First-principles data

Q: What does rev-vdW-DF2 give for At4Ba4Cl3F (I-42m, no. 121)?
A: The reciprocal of the direction-averaged inverse hole effective mass is 0.821 m₀.

Q: What does vdW-DF2 give for Br3ClRb4 (Pm-3m, no. 221)?
A: The reciprocal of the direction-averaged inverse hole effective mass is 1.452 m₀, the G_VRH is 7.48 GPa, the modulus of elasticity (Hill average) is 19.27 GPa, the elastic stiffness c11 is 37.98 GPa and the elastic stiffness c12 is 3.73 GPa.

Q: What does TASK give for InGa2Al2Sb5 (I-4m2)?
A: The reciprocal of the direction-averaged inverse hole effective mass is 0.149 m₀.

Task: estimate the revTPSS result for Al2SeSi (I-42d, no. 122).
Answer: reciprocal of the direction-averaged inverse hole effective mass 0.578 m₀

Q: What does mBJ give for sodium cadmium orthophosphate (NaCdPO4) (I-4, no. 82) (remark: doubtful)?
A: The reciprocal of the direction-averaged inverse hole effective mass is 6.512 m₀.

Task: estimate the revTPSS result for Li3PTe4 (P-43m, no. 215).
Answer: reciprocal of the direction-averaged inverse hole effective mass 1.403 m₀

Task: estimate the rMS-RPBEl result for the calcium magnesium selenide Ca5MgSe6 (Cm, no. 8) (remark: doubtful).
Answer: reciprocal of the direction-averaged inverse hole effective mass 6.249 m₀

Task: estimate the GGA-PBEsol result for LiHfIrPb (F-43m).
Answer: reciprocal of the direction-averaged inverse hole effective mass 0.585 m₀, G_VRH 63.37 GPa, modulus of elasticity (Hill average) 165.7 GPa, elastic stiffness c11 195.7 GPa and elastic stiffness c12 116.9 GPa